First-principles data

At the MVS level, tetragonal strontium indium sulfide [I422] shows a calculated band gap of 3.4 eV.
According to r2SCAN0, trigonal Cd₂Be₄Se₃Te₃ [P3m1] has a calculated band gap of 2.2 eV.
According to DFT-PBEsol, UIrGa5 [P4/mmm] has a calculated band gap of 0.0 eV.
According to WC, tetragonal ScPtCo₂ [P4/mmm] (moments alternating up-down-up-down) has a calculated band gap of 0.0 eV.
According to DFT-PBEsol, tetragonal CaAgTeF [P4/nmm] (under uniaxial strain of -0.5% in the [001] direction) has a calculated band gap of 1.3 eV.
In the lab, C (diamond, Fd-3m) at ambient pressure shows a band gap of 5.45 eV. At the vdW-DF-cx level, rhombohedral graphite (carbon) (at 2 gigapascals) shows a calculated band gap of 0.0 eV.
At the DFT-PBEsol level, hexagonal BaSn₃O₄ [P6̄2c] shows a calculated band gap of 1.7 eV.
When unstrained Ga2S3 (Cc) is measured, the band gap is 2.8 eV. At the GLLB-SC level, Ga2S3 [Cm] (+1.6% uniaxial strain along [001]) shows a calculated band gap of 2.9 eV.
At the DFT-r2SCAN level, orthorhombic BaIn₄O₇ [Pmmn] shows a calculated band gap of 1.8 eV.
At the DFT-r2SCAN level, rhombohedral Sc₄IrNi₂Zn [R3̄m] (under uniaxial strain of -0.5% in the [11̄00] direction) shows a calculated band gap of 0.0 eV.
At the DFT-HSE06 level, rhombohedral CdH₁₂TeO₉ [R3] shows a calculated band gap of 5.7 eV.
At the HISS level, Mn2V3GaS8 [R-3m] (remark: not the ground state; doubtful) shows a calculated band gap of 1.8 eV.
According to BLYP, VNi4S4 [I-42m] has a calculated band gap of 0.0 eV.
According to SOGGA11-X, orthorhombic Ga₂BPAs₂ [Imm2] has a calculated band gap of 2.8 eV.
At the DFT-HSE06 level, Ta2MnPd9 [I4/mmm] (+2.4% uniaxial strain along [100], other dimensions held) (remark: not the ground state) shows a calculated band gap of 0.0 eV.
According to SCAN, Ti2SnP [P63/mmc] has a calculated band gap of 0.0 eV.
According to r2SCAN0, trigonal B₄NP₂As [P3m1] (at 5 gigapascals) has a calculated band gap of 1.4 eV.
At the DFT-r2SCAN level, MgTa2S4 [Pnnm] shows a calculated band gap of 0.6 eV.
At the DFT-PBEsol level, tetragonal Rb₅CuO₂Te [P4/mmm] (cell parameters taken from Cs₅CuO₂Te) shows a calculated band gap of 0.6 eV.
According to DFT-PBEsol, cubic Ba₂UCrO₆ [Fm3̄m] has a calculated band gap of 0.7 eV.
According to LAK, LuMn2B6 [Immm] has a calculated band gap of 0.0 eV.
According to AM05, trigonal Ca₃STe₂ [P3̄m1] has a calculated band gap of 1.3 eV.
At the DFT-r2SCAN level, a 2D sheet of SnZnSe₂ shows a calculated band gap of 1.6 eV.
At the DFT-PBEsol level, NbMoS4 [P-3m1] (on the lattice of NbMoSe4) shows a calculated band gap of 0.0 eV.